We ran HSE06 ΔSCF on r2SCAN geometries on aluminum-site platinum (Pt_Al) in α-alumina (charge +1, atom: Al with 6 O at 1.82 to 2.06 Å, 2.7 Å from the defect) (remark: such values missed their lab check, which had only other elements) and found that its ΔEB(Al 2p) relative to the perfect crystal is 0.80 eV.

When an Al atom (bonded to 3 N at 1.86 Å; 2.0 Å from the defect's centre; 6.0 Å into the Al0.25Ga0.75N from the interface at the Ga face (0001) of Al0.25Ga0.75N) at an N vacancy (charge +1; 6.1 Å into the Al0.25Ga0.75N from the interface at the N face (000-1) of Al0.25Ga0.75N) in a stack of Al₂O₃-covered Al₀.₂₅Ga₀.₇₅N(0001) is calculated with HSE06 ΔSCF (remark: atoms' shifts narrowly missed their lab check; one small model of the interface; the glass has partly ordered; the frozen core made Al's shifts 12% off in test molecules), the ΔEB(Al 2p) with respect to the mean EB inside the Al₀.₂₅Ga₀.₇₅N without the defect is 0.83 eV.